Calculations on PtPdV6SiGe3 (Pm) with MS-PBEl (remark: doubtful: it includes the strain energy of another functional's geometry) yield a ΔE_f of -0.38 eV/atom. Calculations on Hf3MoRu2 (P4/mmm) with PBEsol yield a ΔE_f of -0.50 eV/atom.